DFT results

According to r2SCAN+U, Mn3Cr3O8 (space group C2/m) (at 300 K) has a size of cubic forces relative to harmonic forces in per cent for classical thermal motion of 16, a percentage of the inverse lifetime of heat-carrying phonons due to four-phonon collisions of 4 and a percentage contribution of tunneling to thermal conductivity of 1.

According to r²SCAN, Ba5Ir2O9 (space group P321) (remark: signs depend on the cell's orientation) has a piezoelectric matrix element e11 (stress-charge form) of -0.04 C/m² and a piezoelectric matrix element e14 (stress-charge form) of 0.01 C/m².

According to HSE06 + SOC, electrons in Ba2AlTe4 (space group P21/m) has a (PF/τ)_max (300 K) of 6.8 ×10¹⁰ W/(m K² s).

At the r2SCAN + SOC level, p-type conduction in calcium zinc nitride (CaZn₂N₂) (space group P3̄m1) shows a Seebeck coefficient (1e+18 cm⁻³ doping, 900 K) of 693 μV K⁻¹, a Seebeck coefficient (1e+19 cm⁻³ doping, 900 K) of 504 μV K⁻¹, a Seebeck coefficient (1e+20 cm⁻³ doping, 900 K) of 310 μV K⁻¹ and a Seebeck coefficient (1e+21 cm⁻³ doping, 900 K) of 148 μV K⁻¹.

At the r2SCAN+rVV10 level, barium molybdenum telluride (BaMo₃Te₃) (space group P6₃/m) shows an average Ba vibrational frequency ωav of 77 1/cm, an average Mo vibrational frequency ωav of 199 1/cm and an average Te vibrational frequency ωav of 109 1/cm.

At the r2SCAN+rVV10 level, sodium lithium telluride (NaLiTe) (space group Pnma) shows an energy above the convex hull of 0.0 meV/atom, an E_coh of 2.92 eV/atom, a density of 3.62 g/cm³ and a formation energy per atom including spin-orbit coupling of -1.159 eV/atom.

According to r²SCAN, Ta₃SiC (space group Cmcm) has an average linear thermal expansivity at room temperature of 5.6 ppm/K, a mean CLTE, 300 K to 1000 K of 6.4 ppm/K, a coefficient of thermal expansion at room temperature in the full quasiharmonic approximation of 5.8 ppm/K, an electronic contribution to the thermal expansion coefficient of 0.1 ppm/K, a Grüneisen parameter γ at room temperature of 1.72 and a thermal pressure coefficient at room temperature of 4.2 MPa/K.

According to r²SCAN, Ti₃GaC₂ MAX phase has an a-axis plasma energy of 4.2 eV and a c-axis plasma frequency of 1.7 eV.

At the r2SCAN+rVV10 level, barium strontium arsenide (BaSr₂As₄) (space group Fdd2) (300 K) shows a phononic part of the thermal conductivity for heat flow along the crystallographic a axis of 1.4 W/m-K, a lattice thermal conductivity along the b axis of 1.4 W/m-K and a lattice part of the thermal conductivity along c of 1.3 W/m-K.

At the r²SCAN level, Hf2TiPd4Sb4 (space group I-42m) shows a powder SHG coefficient of 118 pm/V, a maximum SHG coefficient d for parallel pump and harmonic polarizations of 162 pm/V and a nonlinear optical Miller delta δM of 0.024 pm/V.

At the r²SCAN level, Na2CO3 (space group C2/m) shows a ΔEf of -1.88 eV/atom. In the lab, it shows a formation enthalpy of -1131 kJ/mol, or -1.954 eV/atom (298 K).

According to r²SCAN, zinc zirconium niobium oxide (ZnZrNb₂O₈) (space group P2) (600 K) has a size of cubic forces relative to harmonic forces in per cent for classical thermal motion of 20, a percentage of the inverse lifetime of heat-carrying phonons due to four-phonon collisions of 15 and a percentage contribution of tunneling to thermal conductivity of 41.